gamma-TeO2 in P212121, +1% uniaxial strain along [001] by PET-MAD-S 1.6 (machine-learned potential) → strain energy per atom 0.182 meV/atom, uniaxial stress (tension positive) 0.371 GPa
yavapaiite-type SrGeP$_2$O$_8$ in C2/m, +2.4% biaxial strain parallel to (001) by SevenNet-l3i5 (machine-learned potential) → strain energy per atom 9.193 meV/atom, mean biaxial stress (tension positive) 4.702 GPa
Ta$_5$Nb$_4$ in I4/mmm, [001] axis strained uniaxially by +3% by PET-MAD-S 1.6 (machine-learned potential) → strain energy per atom 2.600 meV/atom, uniaxial stress (tension positive) 1.671 GPa
CuInSn$_2$O$_6$ in R3, [11$\bar{2}$0] axis strained uniaxially by -2% by vdW-DF-cx → strain energy per atom 2.618 meV/atom, uniaxial stress (tension positive) -3.318 GPa